DFT results

scheelite-type KReO4 (temperature: 300) was studied in DFT (r2SCAN), where its largest eigenvalue of κ_lat (r2SCAN, phonon BTE, T = 300 K) equals 0.98 W/mK, its r2SCAN BTE phonon thermal conductivity κ_ph in the direction of poorest heat conduction at room temperature equals 0.93 W/mK, its κ_L,max/κ_L,min at room temperature (r2SCAN, BTE) equals 1.05, its lattice contribution to the thermal conductivity at room temperature (directional average, single isotope per element, r2SCAN + BTE) equals 0.95 W/mK, its average phonon linewidth-to-frequency ratio at room temperature from the Boltzmann transport equation with r2SCAN equals 5.6 % and its coherence fraction κ_C/(κ_P + κ_C) at room temperature from r2SCAN BTE calculations equals 21 %.
FrUTaO6 (space group #62) (temperature: 300) was studied in DFT (r2SCAN), where its largest eigenvalue of κ_lat (r2SCAN, phonon BTE, T = 300 K) equals 1.66 W/mK, its lattice contribution to the thermal conductivity at room temperature (directional average, single isotope per element, r2SCAN + BTE) equals 1.62 W/mK, its four-phonon scattering fraction for heat-carrying modes at room temperature from the Boltzmann transport equation with r2SCAN equals 11 % and its κ-weighted median phonon MFP (r2SCAN, BTE, 300 K) equals 5.1 nm.
PbTm2Se4 (space group Pnma) (temperature: 300) was studied in r²SCAN+rVV10, where its largest eigenvalue of κ_lat (r2SCAN, phonon BTE, T = 300 K) equals 1.00 W/mK, its lattice contribution to the thermal conductivity at room temperature (directional average, single isotope per element, r2SCAN + BTE) equals 0.67 W/mK, its four-phonon scattering fraction for heat-carrying modes at room temperature from the Boltzmann transport equation with r2SCAN equals 20 % and its κ-weighted median phonon MFP (r2SCAN, BTE, 300 K) equals 4.1 nm.
β-Li2TiO3 (temperature: 300) was studied in DFT (r2SCAN), where its largest eigenvalue of κ_lat (r2SCAN, phonon BTE, T = 300 K) equals 3.41 W/mK, its lattice contribution to the thermal conductivity at room temperature (directional average, single isotope per element, r2SCAN + BTE) equals 3.00 W/mK, its four-phonon scattering fraction for heat-carrying modes at room temperature from the Boltzmann transport equation with r2SCAN equals 22 % and its κ-weighted median phonon MFP (r2SCAN, BTE, 300 K) equals 8.1 nm.
Within DFT (r2SCAN), half-Heusler TaFeSb (space group #216) (temperature: 300) is found to have a largest eigenvalue of κ_lat (r2SCAN, phonon BTE, T = 300 K) of 31.45 W/mK, a r2SCAN BTE phonon thermal conductivity κ_ph in the direction of poorest heat conduction at room temperature of 31.45 W/mK, a κ_L,max/κ_L,min at room temperature (r2SCAN, BTE) of 1.00, a lattice contribution to the thermal conductivity at room temperature (directional average, single isotope per element, r2SCAN + BTE) of 31.73 W/mK, an average phonon linewidth-to-frequency ratio at room temperature from the Boltzmann transport equation with r2SCAN of 0.4 % and a coherence fraction κ_C/(κ_P + κ_C) at room temperature from r2SCAN BTE calculations of 0.0 %.
PrAcO2Te (space group #129) (temperature: 300) was studied in DFT (r2SCAN), where its largest eigenvalue of κ_lat (r2SCAN, phonon BTE, T = 300 K) equals 8.77 W/mK, its lattice contribution to the thermal conductivity at room temperature (directional average, single isotope per element, r2SCAN + BTE) equals 6.67 W/mK, its four-phonon scattering fraction for heat-carrying modes at room temperature from the Boltzmann transport equation with r2SCAN equals 13 % and its κ-weighted median phonon MFP (r2SCAN, BTE, 300 K) equals 19.4 nm.
Within DFT (r2SCAN), NbBO4 (space group I41/a) (temperature: 300, grain: 20) is found to have a largest eigenvalue of κ_lat (r2SCAN, phonon BTE, T = 300 K) of 24.19 W/mK, a lattice contribution to the thermal conductivity at room temperature (directional average, single isotope per element, r2SCAN + BTE) of 19.72 W/mK, a four-phonon scattering fraction for heat-carrying modes at room temperature from the Boltzmann transport equation with r2SCAN of 2 % and a κ-weighted median phonon MFP (r2SCAN, BTE, 300 K) of 44.1 nm.
Within DFT (r2SCAN), Ba2Mg(BO3)2 (space group R-3m) (temperature: 300) is found to have a largest eigenvalue of κ_lat (r2SCAN, phonon BTE, T = 300 K) of 3.73 W/mK, a lattice contribution to the thermal conductivity at room temperature (directional average, single isotope per element, r2SCAN + BTE) of 3.26 W/mK, a four-phonon scattering fraction for heat-carrying modes at room temperature from the Boltzmann transport equation with r2SCAN of 19 % and a κ-weighted median phonon MFP (r2SCAN, BTE, 300 K) of 9.0 nm.
LaSeBr (space group #62) (temperature: 300) was studied in r²SCAN+rVV10, where its largest eigenvalue of κ_lat (r2SCAN, phonon BTE, T = 300 K) equals 0.74 W/mK, its r2SCAN BTE phonon thermal conductivity κ_ph in the direction of poorest heat conduction at room temperature equals 0.68 W/mK, its κ_L,max/κ_L,min at room temperature (r2SCAN, BTE) equals 1.10, its lattice contribution to the thermal conductivity at room temperature (directional average, single isotope per element, r2SCAN + BTE) equals 0.71 W/mK, its r2SCAN+vdW average phonon linewidth-to-frequency ratio at room temperature equals 5.6 % and its wave-like tunneling fraction of the lattice thermal conductivity at room temperature from r2SCAN with van der Waals corrections equals 29 %.
Cu3Ga3SiSe8 (space group #81) was studied in DFT (r2SCAN), where its largest eigenvalue of κ_lat (r2SCAN, phonon BTE, T = 300 K) equals 6.45 W/mK, its κ-weighted median phonon MFP (r2SCAN, BTE, 300 K) equals 192.7 nm, its lattice contribution to the thermal conductivity at room temperature (directional average, single isotope per element, r2SCAN + BTE) equals 6.02 W/mK and its four-phonon scattering fraction for heat-carrying modes at room temperature from the Boltzmann transport equation with r2SCAN equals 10 %.
Within DFT (r2SCAN), ErGaO3 (space group #185) (temperature: 300) is found to have a largest eigenvalue of κ_lat (r2SCAN, phonon BTE, T = 300 K) of 16.35 W/mK, a lattice contribution to the thermal conductivity at room temperature (directional average, single isotope per element, r2SCAN + BTE) of 14.54 W/mK, a four-phonon scattering fraction for heat-carrying modes at room temperature from the Boltzmann transport equation with r2SCAN of 4 % and a κ-weighted median phonon MFP (r2SCAN, BTE, 300 K) of 145.1 nm.
ZnAu2O4 (space group #14) (temperature: 300) was studied in DFT (r2SCAN), where its largest eigenvalue of κ_lat (r2SCAN, phonon BTE, T = 300 K) equals 8.40 W/mK, its r2SCAN BTE phonon thermal conductivity κ_ph in the direction of poorest heat conduction at room temperature equals 4.26 W/mK, its κ_L,max/κ_L,min at room temperature (r2SCAN, BTE) equals 1.97, its lattice contribution to the thermal conductivity at room temperature (directional average, single isotope per element, r2SCAN + BTE) equals 6.85 W/mK, its average frequency-normalised phonon broadening at room temperature at the r2SCAN level equals 1.7 % and its coherence fraction κ_C/(κ_P + κ_C) at room temperature from r2SCAN BTE calculations equals 3 %.